Computed values

1. Co3RhPt4 (Pmma): r2SCAN meta-GGA Co 3d partial density of states at the Fermi level per eV per Co atom 0.93, Rh 4d partial density of states at the Fermi level per eV per Rh atom 1.20, Pt 5d partial density of states at the Fermi level per eV per Pt atom 0.44
2. PdCuSb2 (P-3m1): r2SCAN meta-GGA Pd 4d partial density of states at the Fermi level per eV per Pd atom 0.21, Cu 3d partial density of states at the Fermi level per eV per Cu atom 0.14, Sb 5s partial density of states at the Fermi level per eV per Sb atom 0.069, Sb 5p partial density of states at the Fermi level per eV per Sb atom 0.49
3. YIn2 (Imma): r2SCAN meta-GGA Y 4d partial density of states at the Fermi level per eV per Y atom 1.10, In 5s partial density of states at the Fermi level per eV per In atom 0.033, In 5p partial density of states at the Fermi level per eV per In atom 0.25
4. Ag2GeP2 (I-42d): r2SCAN meta-GGA Ag 4d partial density of states at the Fermi level per eV per Ag atom 0.001, Ge 4s partial density of states at the Fermi level per eV per Ge atom 0.001, Ge 4p partial density of states at the Fermi level per eV per Ge atom 0.00, P 3p partial density of states at the Fermi level per eV per P atom 0.006